orthorhombic ScHfW3C5 (space group Pmn21) by r²SCAN -> magnetic moment 0.00 μB/atom
triclinic Mn11Fe2Co25 (space group P-1) by r²SCAN -> magnetic moment 2.34 μB/atom
Se5S (space group P1) by r²SCAN+rVV10 -> magnetic moment 0.00 μB/atom
trigonal CoNi4Sb4Te (space group P3m1) by r²SCAN -> magnetic moment 0.00 μB/atom
tetragonal Hf24Os30Ga11 (space group I4/m) by r²SCAN -> magnetic moment 0.00 μB/atom
AlTe (space group P-6m2) by HSE06+D3 -> magnetic moment 0.00 μB/atom
tetragonal CaZn4Al10Te20 (space group I-4) by HSE06 -> magnetic moment 0.00 μB/atom
Al3AsP2 (space group Cc) by r²SCAN+rVV10 -> magnetic moment 0.00 μB/atom
cubic LiCu4Sn (space group F-43m) by r²SCAN -> magnetic moment 0.00 μB/atom
monoclinic BaO6 (space group C2/m) by r²SCAN+rVV10 -> magnetic moment 0.00 μB/atom
monoclinic Mg7Ni4V3O16 (space group P2/m) by HSE06 (remark: the magnetic order is undecided) -> magnetic moment 0.10 μB/atom
orthorhombic Ba2IrPtSi2 (space group Cmc21) by r²SCAN -> magnetic moment 0.00 μB/atom
tetragonal YCuO2 (space group I4/mmm) by r²SCAN+U -> magnetic moment 0.00 μB/atom
LiAgF6 (space group R-3) by r²SCAN+rVV10 -> magnetic moment 0.00 μB/atom
monoclinic Bi2Te3 (space group C2/m) by r²SCAN+rVV10 -> magnetic moment 0.00 μB/atom
monoclinic BaSb2O4 (space group C2/m) by r²SCAN -> magnetic moment 0.00 μB/atom
Pt4Sn (space group Cmmm) by r²SCAN -> magnetic moment 0.00 μB/atom
monoclinic Nd2O3 by r²SCAN+U (remark: 4f moments left out) -> magnetic moment 0.00 μB/atom
orthorhombic SbAsS3 (space group Pnma) by r²SCAN+rVV10 -> magnetic moment 0.00 μB/atom
cubic RbWO3 (space group Fd-3m) by r²SCAN+rVV10 -> magnetic moment 0.20 μB/atom
tetragonal Ac3Os4Ge13 (space group I-4m2) by r²SCAN -> magnetic moment 0.00 μB/atom
tetragonal MgGaAlTe4 (space group I-4) by r²SCAN+rVV10 -> magnetic moment 0.00 μB/atom
triclinic Li3La8CuNb4O24 (space group P-1) by r²SCAN -> magnetic moment 0.00 μB/atom
monoclinic Mg2TaN3 (space group C2/m) by r²SCAN -> magnetic moment 0.00 μB/atom
tetragonal ordered ZnGa2Se2.4S1.6 (space group I-42m) by r²SCAN+rVV10 -> magnetic moment 0.00 μB/atom
orthorhombic SrNiO3 (space group Pnma) by r²SCAN -> magnetic moment 0.00 μB/atom
Ti13Sn8N7 (space group R3m) by r²SCAN (remark: the magnetic order is undecided) -> magnetic moment 0.01 μB/atom
cubic LiCdAl3P4 (space group P-43m) by r²SCAN -> magnetic moment 0.00 μB/atom
tetragonal NiPtBe2 (space group P4/mmm) by r²SCAN -> magnetic moment 0.00 μB/atom
orthorhombic V8Si3Te7 (space group Amm2) by PBEsol -> magnetic moment 0.00 μB/atom
monoclinic Hf15PtGe16 (space group Cm) by r²SCAN -> magnetic moment 0.00 μB/atom
orthorhombic HfSn2 (space group Fddd) by r²SCAN+rVV10 -> magnetic moment 0.00 μB/atom